With r2SCAN, we obtain for SnSiGe2C4 [I212121] a ΔH$_{mix}$ relative to SiGeC$_{2}$ (P$\bar{4}$m2) and SnGeC$_{2}$ (P$\bar{4}$m2) of 6.847 meV per atom.

Calculations on SnSi$_{3}$Ge$_{4}$C$_{8}$ [Fmm2] with N12-SX (remark: doubtful: it includes the strain energy of another functional's geometry) yield a ΔH$_{mix}$ relative to SiGeC$_{2}$ (P$\bar{4}$m2) and SnGeC$_{2}$ (P$\bar{4}$m2) of 12.84 meV per atom.